compound  symmetry  system  theory  remark  result
hydroxylated (001) face of anatase-phase TiO2 bearing 4.7 terminal OH groups per square nanometer  -  C atom (bonded to 3 H and C) of intact adsorbed EtCOOH, coverage 0.78 × 10¹⁴ cm⁻²  PBEsol ΔSCF on r²SCAN+rVV10 geometries  the real surface's full reconstruction is left out  C 1s BE (vs. E_vac of the adsorbate-free surface, one-point calibration to experiment) 290.28 eV
the gas-phase ion-pair formation e⁻ + SiH(NMe2)3 → SiH(NMe2)2⁻ + NMe2⁺ (rearranged) + e⁻  -  -  r²SCAN-D4//ωB97X-D3(BJ)  not checked against measurements  0 K thermochemical threshold energy 8.86 eV
gas-phase dissociative electron attachment e⁻ + InCl3(OMe2) → InCl3⁻ + Me2O  -  -  CCSD(T)//ωB97X-D3(BJ)  not checked against measurements  0 K thermochemical threshold energy -1.32 eV
α-Al2O3  R-3c  C on Al's site next to Mg on Al's site, charge +1, spin 1/2, about C1 symmetry, nucleus: O with 2 Al at 1.82 to 1.91 Å and 1 Mg at 1.96 Å, with the most spin  hybrid DFT (HSE06)  -  isotropic hyperfine parameter a for ¹⁷O -47.4 MHz; axial component of the ¹⁷O hyperfine tensor, (A∥ − A_iso)/2 -125 MHz; ¹⁷O quadrupolar coupling constant C_Q -14.1 MHz; asymmetry of the EFG tensor 0.07; spin-up minus spin-down electron count in the atom's Voronoi cell 0.813 electrons; integrated s spin density inside the atomic PAW sphere 0.012 electrons
amorphous mixed oxide of indium, gallium and zinc in the atomic proportions 2:3:1  -  O atom (bonded to 1 In and 2 Ga; 3.02 Å from the defect) at an O vacancy holding two H (charge +2; as one H on metal and a hydroxyl; the missing O was bonded to 1 In and 2 Ga; nearest metals Ga at 1.8 Å, In at 2.2 Å, Ga at 2.5 Å, Ga at 3.4 Å and Ga at 3.8 Å)  HSE06 on r²SCAN geometries  such values missed their lab check; a learned potential made the glass  ¹⁷O quadrupole coupling constant (C_Q) 6.16 MHz
ordered In0.125Al0.875N  Cm  Au_In, ordered alloy  hybrid DFT (HSE06)  -  Au–N nearest-neighbour bond length for charge +1 2.09 Å; displacement of Au from the lattice site in charge state +1 0.02 Å; Au–N nearest-neighbour bond length for charge 0 2.09 Å; displacement of Au from the lattice site in charge state 0 0.14 Å; Au–N nearest-neighbour bond length for charge -1 2.16 Å; displacement of Au from the lattice site in charge state -1 0.15 Å
(0001)-oriented hexagonal La2O3 with a hydroxylated surface (OH coverage: 10.0 nm⁻²)  -  band of the O-H stretch of weakly hydrogen-bonded OH bonded to Hf and two La (one mode per cell) at the reacting site before the step O-HfCl3* + H2O → O-HfCl2(OH)* + HCl (earlier: HfCl4 binds at O-H and loses Cl as HCl), cell area 1.2 nm²  DFT-PBEsol  such values missed their lab check in r2SCAN+rVV10; one of several forms of this termination  band position (harmonic approximation) 3541 cm^-1
interstitial O in a non-crystalline In-Ga-Zn mixed oxide (In:Ga:Zn = 1:1:2 by moles of metal)  -  at a site where it rests at charge 0 as a peroxide ion, with O bonded to Ga at 1.89 Å, Ga at 1.97 Å, and O bonded to Zn at 2.10 Å, In at 2.14 Å, Fermi level at the conduction band minimum, against ½O2  HSE06 (relaxed in HSE06)  a learned potential made the glass; not checked against measurements, and a related check on crystals missed; one site in one model; a lower form of another sort isn't counted  E_f (q = -1) 0.28 eV
C on N's site with added H near the interface of Si3N4 on the polar faces of GaN  -  d = 1.4 Å into GaN, interface 1: Ga-polar GaN(0001)/Si3N4  hybrid DFT (HSE06)  one site in one model; its depth differs with its charge; not checked against measurements  energy gained by binding H, relative to interstitial H 4.9 Å into GaN, for E_F at the GaN valence-band edge 0.32 eV; binding energy (positive if bound) relative to interstitial H 4.9 Å into the GaN, Fermi level at mid-gap of GaN 1.68 eV; H trapping energy relative to the H interstitial 4.9 Å into GaN (positive = bound), E_F = E_C of GaN 1.68 eV
gaseous MnCp(C2Me2)(CO)  -  name: (2-butyne)(carbonyl)(cyclopentadienyl)manganese  G0W0@ωB97X-D3(BJ)//ωB97X-D3(BJ)  not checked against measurements; a ground state's spin is unsure  binding energy of occupied level 7 counted down from the HOMO, degenerate levels counted once 9.0 eV; binding energy of occupied level 8 counted down from the HOMO, degenerate levels counted once 9.0 eV; binding energy of occupied level 9 counted down from the HOMO, degenerate levels counted once 9.5 eV; binding energy of occupied level 10 counted down from the HOMO, degenerate levels counted once 9.9 eV; binding energy of occupied level 11 counted down from the HOMO, degenerate levels counted once 9.9 eV; binding energy of occupied level 12 counted down from the HOMO, degenerate levels counted once 10.1 eV
second intermediate in the aqueous cleavage of the Ge-Ge bond of Ge(GeH3)(OH)2-GeH3 (a cluster model of germanium) by HF2⁻  -  6 further explicit waters, etchant at 1 mol/L, associative path; at this point: with the bond broken and a new group on the center  B3LYP-D4/C-PCM  -  Ge–Ge_LG distance (LG: leaving group) 4.057 Å; internuclear separation R(Ge–F) of the new bond 1.788 Å; angle between the newly formed bond and the leaving-group bond 152 °
Zr(N(CH3)2)Cp adsorbed on Al-terminated D023-ZrAl3(110)  -  -  rev-vdW-DF2  this method missed its lab check  formation energy relative to Zr(s), CH4(g), NH3(g) and H2(g) 4.08 eV
bixbyite In2O3  Ia-3  Mg on In's site next to Ti on In's site, charge +1, spin 1/2, on the In site with 6 O at a mean 2.18 Å and the In site with 6 O at a mean 2.19 Å, about C1 symmetry, nucleus: O with 1 Ti at 1.93 Å, 1 In at 2.36 Å and 1 Mg at 2.48 Å, with the most spin  hybrid DFT (HSE06)  a lower, rearranged state exists  site-projected net spin of p character (PAW sphere) 0.549 electrons
w-AlN  -  Ti_Al-S_N pair, charge 0, spin 1, about C3v symmetry, nucleus: S with 3 Al at 2.20 Å and 1 Ti at 2.35 Å, part of the defect, 2.35 Å from the atom with the most spin  PBEsol on HSE06 geometries  the isotropic part lacks core polarization  A_iso(³³S) -8.61 MHz; b(³³S) [A∥ = a + 2b] -0.35 MHz
SiH3SiH2SiH2 adsorbed on Ru/Si-terminated CsCl-type RuSi(110) precovered with 6.2 CO per nm²  -  surface cell area 0.97 nm²  rev-vdW-DF2  -  q_Bader(ads) 0.16 e; adsorbate-induced work function change -0.44 eV; upper end of the adsorbate's harmonic vibrational spectrum 2185 cm^-1
a single In adatom on bare TiN(111), ending in Ti  -  -  r²SCAN+rVV10  this method missed its lab check on metal adatoms; the slab's magnetism may be an artefact  adsorption energy relative to the free atom (negative = bound) -3.271 eV